Simulation summary

| formula | case | method | remark | result |
|---|---|---|---|---|
| HfO2 on SiO2/Si(110) | O atom (bonded to 1 Si at 1.63 Å and 2 Hf at 2.10 to 2.40 Å; 2.3 Å from the defect's centre; 0.3 Å into the amorphous HfO2 from the SiO2/HfO2 interface nearest the channel's upper face) at an O vacancy (charge 0; 0.9 Å into the amorphous HfO2 from the SiO2/HfO2 interface nearest the channel's upper face) in a stack | r²SCAN ΔSCF on HSE06 geometries | atoms' shifts narrowly missed their lab check; one small model of the interface; includes this model's interface dipole | shift in the oxygen 1s binding energy from its average in the interior of the amorphous SiO2 on the channel's upper face in the structure without the defect -0.52 eV |
| amorphous gallium zinc oxide with an atomic Ga:Zn ratio of 2:1 | O atom (of a hydroxyl; neighbours Ga at 1.90 Å (which has 4 O), Zn at 2.11 Å (5 O), Zn at 2.14 Å (5 O); H at 1.000 Å; 1.0 Å from the defect) at interstitial H (charge +1; as a hydroxyl; nearest metals Ga at 2.3 Å, Zn at 2.4 Å, Ga at 2.5 Å, Ga at 2.5 Å and Zn at 2.6 Å) | LAK ΔSCF on r²SCAN geometries | a learned potential made the glass; without the cell's charged background, about 0.2 eV higher per unit of positive charge | ΔEB(O 1s) with respect to the pristine-film O average 0.80 eV |